Calculated properties

r²SCAN predicts that triclinic KNa$_2$Pb$_2$Cl$_8$ (P-1) has a density of states within about 0.4 eV of the Fermi energy of 0.280 states/eV per atom and an enthalpy of mixing ΔH$_{mix}$ from the P-1 end members K$_3$Pb$_2$Cl$_8$ and Na$_3$Pb$_2$Cl$_8$ of 19.05 meV per atom. PBEsol predicts that a Cl$_{Te}$ center (site 2 of 3) in monoclinic Cd$_6$SeTe$_5$ (C2) (1 of 15 replaced) has a cell length a of 7.589 angstrom, a lattice constant b of 4.503 angstrom, a length of lattice vector c of 20.44 angstrom, an average distance from the impurity site to the 4 nearest atoms of 2.844 angstrom and a volume change per atom of -0.257 %. BEEF-vdW gives the (0 1 0) surface plane of orthorhombic V$_5$Cu (Cmmm) (18.0-Å-thick slab) a work function of 4.88 eV. PBEsol predicts that cubic CuSnSb (F-43m) has a mean atomic volume of 22.4 Å³/atom. r²SCAN gives a Pd$_{Ge}$ center in tetragonal Hf$_3$Ge$_2$ (P4/mbm) (1 of 12 replaced) a substitutional energy of 1.07 eV. HISS predicts that Ta2Nb2Cr3 (P3m1) has a calculated band-gap energy of 0.00 eV. HSE06 predicts that the (1 0 0) surface plane of tetragonal NbNiSi (P4/nmm) (7.1-Å-thick slab) has a work function of 4.31 eV. PBEsol gives a neutral V$_{Nb}$ center (next to 3 Nb and 5 Ta) in monoclinic Ta$_6$Nb$_5$ (C2/m) (33-atom supercell, Ta-rich conditions) a ΔE$_f$ of 3.11 eV. r²SCAN predicts that a sheet of monoclinic Sn$_4$PtS$_3$Se$_7$ (Cm) (2 ML) has a hole eff. mass (directional harmonic avg.) of 0.525 mₑ. r²SCAN gives a Cd$_{In}$ center in monoclinic In$_2$GeSiO$_7$ (Cm) (1 of 6 replaced) a substitutional energy of 3.37 eV. PBEsol predicts that a (11-20) film of W2Al (about 13 Å thick ({110} on the underlying cubic axes), with Cu for the outermost Al) has a work function of 4.89 eV. PBEsol gives the (11-20) surface of BaPdAgZn (R3m) (11.2 Å film) a surface energy of 0.81 J m⁻². PET-MAD-S 1.6 (machine-learned potential) predicts that In6CPN (P-1) has an enthalpy of formation of 0.28 eV/atom. SG4 gives monoclinic Rb$_4$K$_2$AsP (C2/m) an enthalpy of formation of -0.17 eV/atom. r2SCAN+SOC predicts that a Li$_{Cu}$ center in tetragonal Zr$_2$CuTe$_4$ (I4$_1$/amd) (1 of 4 replaced) has a density of states within about 0.4 eV of the Fermi energy of 0.480 states/eV per atom. r2SCAN+D3(BJ)-ATM gives the (11-20) surface plane of trigonal Y$_2$CuAl$_3$ (P3m1) (6.6-Å-thick slab) a calculated band-gap energy of 0.00 eV.